First-principles data

crystal; symmetry; theory; remark; result
Na₃MnS₄; P-42₁c; r²SCAN; -; "largest local moment 1.90 μ_B; magnetization 0.00 T; energy by which FM order is favored over the best competing order -21 meV per magnetic atom"
BaCrRuH₆; Cc; r²SCAN; -; "largest local moment 2.67 μ_B; magnetization 0.00 T; energy by which FM order is favored over the best competing order -6.2 meV per magnetic atom"
CrHF2; C2/c; r2SCAN+U; -; "largest local moment 2.24 μ_B; magnetization 0.00 T; energy by which FM order is favored over the best competing order -35 meV per magnetic atom"
K₂LiOsO₆; Imm2; r²SCAN; -; "largest local moment 0.50 μ_B; magnetization 0.00 T; energy by which FM order is favored over the best competing order -5 meV per magnetic atom"
KEuO₂; R-3m; r²SCAN; the magnetic order is undecided; "largest local moment 6.00 μ_B; magnetization 1.04 T; energy by which FM order is favored over the best competing order 0.0 meV per magnetic atom"
cubic nickel rhodite; -; r²SCAN; -; "largest local moment 1.52 μ_B; magnetization 0.00 T; energy by which FM order is favored over the best competing order -7 meV per magnetic atom"
CsCrBr3; P4/mbm; r2SCAN+U+rVV10; -; "largest local moment 3.61 μ_B; magnetization 0.31 T; absolute spin polarisation at the Fermi level 100 %; energy by which FM order is favored over the best competing order 10 meV per magnetic atom"
NiFeReO6; P42nm; r2SCAN+U; -; "largest local moment 3.96 μ_B; magnetization 0.37 T; energy by which FM order is favored over the best competing order -38 meV per magnetic atom"
MnPdF₄; P2/c; r2SCAN+U; -; "largest local moment 4.16 μ_B; magnetization 0.44 T; energy by which FM order is favored over the best competing order 15 meV per magnetic atom"
Tl₃CrTe₃; P6₃/m; r²SCAN; -; "largest local moment 3.20 μ_B; magnetization 0.00 T; energy by which FM order is favored over the best competing order -7 meV per magnetic atom"
ScWO₄; Pmc2₁; r2SCAN+U; the magnetic order is undecided; "largest local moment 0.44 μ_B; magnetization 0.15 T; energy by which FM order is favored over the best competing order 0.0 meV per magnetic atom"
Li₂Sr₂Ni₂N₃; I4/mmm; r²SCAN; -; "largest local moment 0.89 μ_B; magnetization 0.00 T; absolute spin polarisation at the Fermi level 0.0 %; energy by which FM order is favored over the best competing order -7 meV per magnetic atom"
europium(II) carbonate (EuCO₃); R32; r2SCAN+rVV10; -; "largest local moment 6.74 μ_B; magnetization 1.16 T; energy by which FM order is favored over the best competing order 3 meV per magnetic atom"
Pb₂Fe₅O₉; Cm; r2SCAN+U; -; "largest local moment 3.96 μ_B; magnetization 0.00 T; energy by which FM order is favored over the best competing order -115.4 meV per magnetic atom"
BaSrMn₂O₆; Fm-3m; r2SCAN+U; -; "largest local moment 2.55 μ_B; magnetization 0.00 T; energy by which FM order is favored over the best competing order -54 meV per magnetic atom"
LiMn₂RhN; P4/mmm; r²SCAN; -; "largest local moment 2.96 μ_B; magnetization 0.00 T; absolute spin polarisation at the Fermi level 0.0 %; energy by which FM order is favored over the best competing order -200.8 meV per magnetic atom"